First-principles data

GGA-PBEsol gives Pb3SnSSe3 [Cm] an enthalpy of formation of -0.52 eV atom⁻¹. HSE gives Ca2LaInN [P4/mmm] an average DOS within approximately ±0.2 eV of the Fermi level of 0.574 states/eV per atom, a GH of 36.51 GPa, a Hill-averaged Young's modulus of 90.14 GPa, an elastic stiffness c11 of 83.93 GPa, an elastic stiffness c12 of 24.45 GPa and an elastic stiffness c13 of 51.04 GPa.